Relaxed structures from a DFT study of the aqueous cleavage of the In-N bond of InF2(H2O)-NHIn(OH)2(H2O) (a cluster model of InN) by H3PO4; 3 further explicit waters

They can include metastable forms and fragments. Learned potentials proposed many of the starting structures.

The reactants' complex (2 F, 16 H, 2 In, 1 N, 11 O and 1 P atoms, singlet), relaxed in B3LYP-D4 in a continuum of water:
33
pbc="F F F"
O -2.464 -0.927 -3.196
In -1.385 -0.218 -1.615
O -0.793 -1.784 -0.259
O -3.153 0.129 -0.198
N -0.821 1.813 -1.158
In -0.218 2.171 0.882
O 1.887 2.329 0.133
F -2.205 1.809 1.515
F -0.088 3.983 1.787
O 1.702 -2.28 -0.147
P 2.615 -1.093 0.133
O 2.564 -0.571 1.559
O 4.152 -1.604 -0.022
O 2.397 0.029 -0.904
O 0.434 0.643 2.241
O -1.431 -1.331 2.356
O 0.583 -0.457 -2.666
H -3.407 -0.924 -2.972
H -1.083 -1.636 0.676
H -3.478 -0.684 0.222
H -2.877 0.744 0.545
H -0.071 2.104 -1.792
H 2.535 2.506 0.834
H 2.151 1.432 -0.283
H 0.218 -1.98 -0.225
H -2.332 -1.027 2.553
H 0.722 -1.349 -3.022
H 1.303 0.163 1.961
H -0.248 -0.066 2.362
H -1.268 -2.071 2.962
H 4.339 -1.985 -0.896
H 1.342 -0.289 -2.003
H -1.621 2.421 -1.364

The products' complex (2 F, 16 H, 2 In, 1 N, 11 O and 1 P atoms, singlet), relaxed in B3LYP-D4 in a continuum of water:
33
pbc="F F F"
O 2.453 1.008 -0.636
In 1.838 -0.96 -0.95
O 3.305 -2.057 -1.92
O 0.91 -0.171 -2.912
N 0.011 -2.211 -0.929
In -1.384 1.501 -0.335
O 0.461 2.534 -0.923
F -1.448 0.228 -2.008
F -2.609 2.881 -1.234
O -1.692 -1.193 2.146
P -0.329 -0.28 2.26
O -0.139 0.134 0.778
O -0.643 0.904 3.15
O 0.794 -1.167 2.745
O -1.46 2.747 1.536
O -3.186 0.327 0.416
O 2.601 -1.686 1.021
H 2.806 1.116 0.26
H 3.152 -2.027 -2.876
H -0.035 0.076 -2.699
H 1.341 0.643 -3.218
H -0.792 -1.632 -1.201
H 0.459 2.846 -1.842
H 1.303 1.925 -0.81
H -2.041 -1.48 3.006
H -0.181 -2.589 0.002
H 1.901 -1.526 1.747
H -1.184 2.119 2.286
H -2.355 3.059 1.747
H -3.849 0.882 0.86
H -2.868 -0.314 1.099
H 2.786 -2.639 1.015
H 0.074 -2.997 -1.581

An intermediate (2 F, 16 H, 2 In, 1 N, 11 O and 1 P atoms, singlet), relaxed in B3LYP-D4 in a continuum of water:
33
pbc="F F F"
O -3.516 -1.261 -3.06
In -2.102 -0.606 -1.753
O -0.948 -2.207 -0.734
O -3.544 -0.861 0.006
N -1.493 1.227 -0.84
In -0.499 1.039 1.133
O 1.145 2.534 0.614
F -1.89 -0.368 1.895
F -1.519 2.606 2.036
O 1.895 -0.629 -1.945
P 2.108 -0.494 -0.458
O 0.775 -0.566 0.343
O 2.93 -1.825 -0.044
O 2.916 0.724 -0.027
O 0.642 0.742 3.041
O 3.246 0.84 2.647
O -0.362 -0.576 -3.17
H -3.138 -1.294 -3.953
H -1.474 -2.679 -0.066
H -3.951 -1.74 0.066
H -2.99 -0.74 0.836
H -0.85 1.711 -1.474
H 1.918 1.971 0.3
H 0.904 3.109 -0.13
H -0.236 -1.7 -0.23
H 3.238 0.768 1.656
H -0.363 -1.328 -3.783
H 0.42 1.406 3.714
H 1.645 0.774 2.936
H 3.709 0.048 2.961
H 3.158 -1.86 0.9
H 0.533 -0.609 -2.677
H -2.305 1.844 -0.742

An intermediate (2 F, 16 H, 2 In, 1 N, 11 O and 1 P atoms, singlet), relaxed in B3LYP-D4 in a continuum of water:
33
pbc="F F F"
O 2.96 0.198 1.568
In 2.284 -0.73 -0.41
O 4.185 -1.157 -0.996
O 1.144 -1.406 -2.265
N 0.824 -1.746 0.789
In -0.738 -0.467 1.647
O -1.357 -2.192 2.993
F 0.715 0.527 2.804
F -2.27 0.507 2.659
O -3.023 1.175 -1.196
P -1.723 0.294 -0.94
O -2.091 -0.942 -0.089
O -0.759 1.093 -0.005
O -1.137 -0.021 -2.299
O 0.772 1.586 -3.416
O 1.669 1.308 -0.9
O -4.069 1.746 1.166
H 2.149 0.413 2.115
H 4.172 -1.562 -1.877
H 0.259 -0.931 -2.306
H 1.604 -1.176 -3.088
H 0.372 -2.473 0.227
H -1.855 -1.927 3.786
H -0.631 -2.756 3.31
H 1.309 -2.236 1.547
H 3.453 1.028 1.467
H -4.03 2.692 1.376
H 0.472 2.489 -3.599
H -0.032 1.098 -3.109
H 0.734 1.362 -0.521
H 1.516 1.449 -1.876
H -3.471 1.439 -0.332
H -3.408 1.317 1.769

An intermediate (2 F, 16 H, 2 In, 1 N, 11 O and 1 P atoms, singlet), relaxed in B3LYP-D4 in a continuum of water:
33
pbc="F F F"
O 2.74 0.302 1.417
In 2.071 -0.703 -0.564
O 3.925 -0.561 -1.451
O 0.913 -1.345 -2.412
N 0.381 -1.304 0.643
In -1.051 0.22 1.269
O -1.822 -1.173 2.907
F 0.477 1.241 2.297
F -2.503 1.485 2.057
O -3.223 1.409 -1.889
P -1.987 0.514 -1.427
O -2.462 -0.489 -0.351
O -0.993 1.43 -0.637
O -1.391 -0.094 -2.669
O 2.884 -2.861 -0.098
O 1.509 1.389 -1.219
O -4.262 2.452 0.325
H 1.94 0.745 1.82
H 4.024 0.327 -1.825
H 0.032 -0.861 -2.526
H 1.414 -1.19 -3.228
H -0.139 -2.03 0.141
H -2.317 -0.718 3.61
H -1.139 -1.696 3.36
H 0.758 -1.762 1.478
H 3.405 0.998 1.29
H -4.212 3.419 0.355
H 2.225 -3.573 -0.153
H 3.605 -3.129 -0.692
H 1.962 2.068 -0.694
H 0.52 1.503 -1.038
H -3.67 1.85 -1.103
H -3.614 2.135 1.005

An intermediate (2 F, 16 H, 2 In, 1 N, 11 O and 1 P atoms, singlet), relaxed in B3LYP-D4 in a continuum of water:
33
pbc="F F F"
O -2.427 -1.896 -2.658
In -1.359 -0.491 -1.591
O -2.176 0.911 -3.276
O 0.633 -0.913 -2.581
N -0.481 1.284 -0.72
In 0.014 1.254 1.415
O 0.73 1.056 3.593
F -1.714 0.188 2.026
F -0.852 3.038 2.022
O 2.473 -1.461 -0.851
P 2.579 -0.823 0.515
O 1.174 -0.582 1.148
O 3.269 -1.974 1.428
O 3.429 0.431 0.596
O 1.931 2.429 1.14
O -0.673 -2.028 -0.046
O -3.097 -0.092 -0.124
H -2.329 -2.757 -2.227
H -2.426 0.431 -4.083
H 1.36 -1.128 -1.9
H 0.588 -1.675 -3.179
H 0.379 1.496 -1.235
H 0.037 1.222 4.254
H 1.066 0.164 3.786
H -1.567 1.611 -3.568
H 0.047 -1.586 0.495
H -2.678 -0.018 0.785
H 2.633 1.716 0.941
H 2.205 2.869 1.96
H -1.383 -2.241 0.58
H 3.453 -1.68 2.335
H -3.727 -0.828 -0.079
H -1.109 2.073 -0.9

The reactants' complex (2 F, 16 H, 2 In, 1 N, 11 O and 1 P atoms, singlet), relaxed in B3LYP-D4 in a continuum of water:
33
pbc="F F F"
O -2.524 -2.407 -2.26
In -1.403 -1.226 -1.018
O -0.608 -2.032 0.75
O -3.309 -0.7 0.201
N -1.028 0.891 -1.123
In -0.632 1.889 0.779
O 1.507 2.08 0.047
F -2.649 1.535 1.34
F -0.232 3.161 2.342
O 1.912 -2.509 0.745
P 2.717 -1.143 0.746
O 2.557 -0.396 2.037
O 4.241 -1.632 0.68
O 2.362 -0.357 -0.508
O -0.079 0.182 2.086
O -1.218 3.883 -0.252
O 0.599 -1.51 -2.091
H -1.973 -2.714 -2.996
H -1.186 -2.701 1.147
H -3.155 0.169 0.676
H -4.096 -0.57 -0.351
H -0.254 1.07 -1.769
H 2.104 2.449 0.717
H 1.877 1.171 -0.18
H 0.892 -2.38 0.739
H -0.868 3.992 -1.153
H 0.846 -2.444 -2.188
H 0.909 0.078 2.17
H -0.371 -0.688 1.676
H -0.905 4.658 0.243
H 4.494 -2.046 -0.163
H 1.321 -1.092 -1.527
H -1.848 1.341 -1.54

An intermediate (2 F, 16 H, 2 In, 1 N, 11 O and 1 P atoms, singlet), relaxed in B3LYP-D4 in a continuum of water:
33
pbc="F F F"
O 0.091 2.387 -1.724
In 1.943 1.478 -0.829
O 3.327 2.763 -1.585
O 1.057 2.122 1.091
N 1.217 -0.484 -1.269
In 0.333 -1.551 0.442
O -0.612 -2.664 2.117
F 2.108 -1.425 1.559
F 0.406 -3.397 -0.472
O -2.001 1.582 -0.452
P -2.01 0.375 0.455
O -0.678 0.22 1.268
O -1.876 -0.978 -0.476
O -3.223 0.221 1.331
O -2.855 -1.736 3.1
O 3.489 0.543 0.586
O -1.437 -0.487 -3.027
H 0.085 3.357 -1.69
H 2.912 3.322 -2.26
H -1.825 -1.105 -3.667
H 1.684 2.087 1.832
H 1.988 -1.053 -1.628
H -1.476 -2.3 2.502
H -0.783 -3.591 1.883
H 0.517 -0.44 -2.018
H -0.743 2.078 -1.223
H -1.802 -0.799 -1.463
H -2.712 -1.342 3.974
H 0.338 1.435 1.285
H 3.062 -0.251 1.021
H 4.284 0.215 0.136
H -3.048 -0.969 2.489
H -1.761 0.389 -3.293

An intermediate (2 F, 16 H, 2 In, 1 N, 11 O and 1 P atoms, singlet), relaxed in B3LYP-D4 in a continuum of water:
33
pbc="F F F"
O 0.393 2.117 -1.996
In 1.955 1.001 -0.783
O 3.341 2.524 -0.735
O 0.772 1.901 0.934
N 0.857 -0.841 -1.084
In -0.403 -1.588 0.535
O -1.781 -2.314 2.12
F -0.474 -3.535 -0.138
F 1.167 -1.565 1.925
O -2.031 1.62 -1.187
P -2.432 0.613 -0.139
O -1.327 0.359 0.935
O -2.383 -0.901 -0.821
O -3.79 0.804 0.479
O -4.092 -1.088 2.36
O 3.093 -0.233 0.807
O 3.183 0.396 -2.682
H -0.55 1.899 -1.691
H 3.039 3.201 -0.112
H 3.387 -0.55 -2.773
H 1.235 1.823 1.783
H 1.529 -1.579 -1.313
H -2.67 -1.838 2.213
H -1.984 -3.258 2.014
H 0.275 -0.733 -1.919
H 0.426 1.906 -2.942
H -2.493 -0.935 -1.786
H -4.165 -0.664 3.229
H -0.08 1.377 1.026
H 3.58 0.321 1.438
H 2.428 -0.755 1.341
H -4.045 -0.34 1.701
H 4.039 0.854 -2.737

A reactant or product on its own (2 F, 4 H, 1 In, 5 O and 1 P atoms, singlet), relaxed in B3LYP-D4 in a continuum of water:
13
pbc="F F F"
O 0.383 -1.33 -0.887
P -0.577 -0.216 -1.131
O -2.027 -0.849 -1.277
O -0.301 0.593 -2.47
O -0.612 0.883 -0.062
In 0.519 1.034 1.675
O 1.625 -0.794 1.349
F 1.773 2.586 1.631
F -0.53 0.9 3.368
H -2.741 -0.215 -1.467
H -0.28 0.054 -3.28
H 1.247 -1.187 0.499
H 1.522 -1.46 2.052
